[PBE+D3(BJ)] rock-salt ZnS: mass density = 5.069 g/cm^3, mean nearest-neighbour (NN) spacing = 2.518 Å, unit cell dimension a = 5.035 Å, min. NN distance for Zn = 2.518 Å; vs measured: ZnS (phase not stated): density = 4.1 g/cm³
[DFT (PBEsol)] rhombohedral CdMg4S5 [R3m]: mass density = 2.672 g/cm^3, mean nearest-neighbour (NN) spacing = 2.453 Å, unit cell dimension a = 4.024 Å, cell parameter along the c axis = 49.19 Å, average distance from the Mg site to its 4 nearest neighbors = 2.452 Å